First-principles data

## tetragonal CsMg4AsP2 [P4/mmm]
HSE results
calculated Eg: 1.85 eV

## tetragonal intermetallic CrCo3Ni12 [P4/mmm]
r²SCAN results
calculated Eg: 0.00 eV

## C7H6Cl2O3S [P-1]
HSE results
calculated Eg: 3.60 eV

## monoclinic bismuth scandium chloride BiScCl6 [C2]
HSE results
calculated Eg: 4.90 eV